Simulation summary

crystal, system, method, WBI of the Si–Si bond to the leaving group, charge of the central Si in Knizia's intrinsic atomic orbital scheme [e], net atomic charge of the leaving Si from IAO population analysis [e], Wiberg bond index of the forming Si–O bond
the first transition state in the aqueous oxidation of the Si-Si bond of Si(SiH3)F2-SiH3 (a cluster model of silicon) by peracetic acid with HF, "3 further explicit waters, etchant at 1 mol/L, its parts already together, multistep oxidation; at this point: Si-O forms and H transfer", ωB97M-V/SMD//B3LYP-D4, 0.94, 1.13, 0.35, 0.23